{"formula": "SiHF₃* dissociation into SiHF₂* and F* on the Si-terminated C49-TiSi₂(021) surface (a < c < b)", "xc": "optB88-vdW//rev-vdW-DF2", "remark": "the same calculation in rev-vdW-DF2 missed its lab check", "activation barrier from the adsorbed reactant [eV]": 0.56, "energy of the transition state relative to the gas-phase reactant [eV]": 0.29}
{"formula": "the reaction Hf(NH2)I2* → Hf(NH)I2* + H* on Hf/N-terminated HfN(100)", "xc": "RPBE//rev-vdW-DF2", "remark": "the program warned about an electronic state; the barrier may be too low, as DFT didn't follow the whole path", "activation barrier from the adsorbed reactant [eV]": 0.67}
{"formula": "I transfer from adsorbed SiI₃N(C(CH₃)(NCH(CH₃)₂))(CH(CH₃)₂) to the Co/Si-terminated CoSi(100) surface (forming SiI₂N(C(CH₃)(NCH(CH₃)₂))(CH(CH₃)₂)* and I*)", "xc": "RPBE//rev-vdW-DF2", "remark": "an adsorbate has partly split; a lower, chelated state may have been missed; only an estimate, as no saddle converged", "activation barrier from the adsorbed reactant [eV]": 0.11}
{"formula": "CH* → C* + H* on Al/Co-terminated CoAl(110)", "xc": "optB88-vdW//rev-vdW-DF2", "remark": "the same calculation in rev-vdW-DF2 missed its lab check", "activation barrier from the adsorbed reactant [eV]": 0.95}
{"formula": "IrO(hfac)* → IrO* + hfac* on the Ir(211) surface", "case": "hfac: hexafluoroacetylacetonate", "xc": "rev-vdW-DF2", "remark": "this method missed its lab check; the saddle is mainly another motion than the bond's breaking", "activation barrier from the adsorbed reactant [eV]": 0.54}
{"formula": "scission of chemisorbed SiCl₂F₂ into adsorbed SiCl₂F and adsorbed F on CsCl-type RuSi(110) with Ru/Si termination", "xc": "RPBE//rev-vdW-DF2", "remark": "DFT didn't follow the whole path; the reactant is unbound in this method, so this means little", "activation barrier from the adsorbed reactant [eV]": 1.22}
{"formula": "the reaction Ta(CH3)(NH2)Cl2* → Ta(CH3)(NH)Cl2* + H* on N-terminated ε-TaN(10-11)", "xc": "RPBE//rev-vdW-DF2", "activation barrier from the adsorbed reactant [eV]": 1.04}
{"formula": "CH₃N(CH₂)CHCN(CH₂)CH₃* -> CH₃N(CH₂)CCHN(CH₂)CH₂* + H* on δ-Ni₂Si(100) with Ni termination, in the b < a < c setting", "xc": "optB88-vdW//rev-vdW-DF2", "remark": "the same calculation in rev-vdW-DF2 missed its lab check; the barrier may be too low, as DFT didn't follow the whole path", "activation barrier from the adsorbed reactant [eV]": 1.01}
{"formula": "surface reaction CH₄* → CH₃* + H* on the Si-terminated PtSi(011) surface (axes b < a < c)", "xc": "r2SCAN+rVV10//rev-vdW-DF2", "remark": "the same calculation in rev-vdW-DF2 missed its lab check", "activation barrier from the adsorbed reactant [eV]": 1.14, "energy of the transition state relative to the gas-phase reactant [eV]": 0.98}
{"formula": "dissociation of adsorbed SiHCl into adsorbed SiCl and H on Ru(0001)", "xc": "RPBE//rev-vdW-DF2", "activation barrier from the adsorbed reactant [eV]": 0.02}
{"formula": "reaction HCOOH* → HCO* + OH* on Mo(110) precovered with 1.7 PhEt per nm²", "case": "1.75 nm² cell, PhEt: ethylbenzene", "xc": "RPBE//rev-vdW-DF2", "remark": "the search may have missed a lower arrangement of the layer", "activation barrier from the adsorbed reactant [eV]": 0.33, "reverse activation barrier from the separately adsorbed products [eV]": 1.57}
{"formula": "dissociation of adsorbed SiBrN(CH₃)₂ into SiN(CH₃)₂* and Br* on Si-terminated Mo₃Si(110)", "xc": "rev-vdW-DF2", "remark": "this method missed its lab check", "activation barrier from the adsorbed reactant [eV]": 0.43}